Calculated properties

Task: estimate the DFT (r2SCAN) result for Ba4Zn(PO4)3 (space group P-3m1, #164).
Answer: net magnetic moment μ 0.00 Bohr magnetons per atom

Task: estimate the r²SCAN+U result for InCrO3 (space group R-3, #148) (remark: the magnetic order is undecided).
Answer: net magnetic moment μ 0.60 Bohr magnetons per atom

Q: What does r²SCAN+rVV10 give for La3Ge2Br3 (space group C2/m, #12)?
A: The net magnetic moment μ is 0.00 Bohr magnetons per atom.

Task: estimate the DFT (r2SCAN) result for InTi4N3 (space group P-6m2, #187).
Answer: net magnetic moment μ 0.00 Bohr magnetons per atom

Q: What does DFT (r2SCAN) give for CsWO3F (space group P1, #1)?
A: The net magnetic moment μ is 0.00 Bohr magnetons per atom.

Q: What does DFT (r2SCAN) give for Na2BaP2 (space group I4/mmm, #139)?
A: The net magnetic moment μ is 0.00 Bohr magnetons per atom.

Q: What does DFT (r2SCAN) give for HoAuPb (space group F-43m) (remark: 4f moments left out)?
A: The net magnetic moment μ is 0.00 Bohr magnetons per atom.

Q: What does r²SCAN+rVV10 give for MgBeCl4 (space group Cmcm, #63)?
A: The net magnetic moment μ is 0.00 Bohr magnetons per atom.